Simulation summary

[GGA-PBEsol] rhombohedral nickel trialuminide (NiAl3) (R-3m), +1.5% uniaxial strain along [0001]: calculated band gap = 0.00 eV; vs experiment: unstrained NiAl3 (Pnma): band gap = 0 eV (metallic, no gap)
[GGA-PBEsol] monoclinic Al4As3Sb (Cm), +1.5% biaxial strain in the (010) plane: lowest optical-branch frequency at the BZ center (negative for an imaginary mode) = 59.30 cm-1
[DFT-LDA] orthorhombic F2GeN2Si (Cmmm), at 1.5 GPa: calculated direct gap Eg,dir = 1.541 eV
[revTPSS] Nb4N5 (I4/m): calculated band gap = 0.00 eV
[DFT-LDA] rhombohedral GaInSc2Se6 (R3): electron effective mass m* = 0.21 m0
[GGA-PBEsol] Rh2Ni (P-3m1): calculated band gap = 0.00 eV
[GGA-PBE] TiZrC2 (P4/mmm): crystal density = 5.768 g/cc, mean nearest-neighbour distance = 2.266 Å, lattice parameter a = 3.219 Å, lattice constant c = 4.533 Å, average Ti-site bond length (6 nearest neighbors) = 2.273 Å
[PET-MAD-S 1.6+D3(BJ) (machine-learned potential)] rhombohedral Al4P3Sb (R3m), +1% uniaxial strain along [0001]: average volume per atom = 22.3 Å^3/atom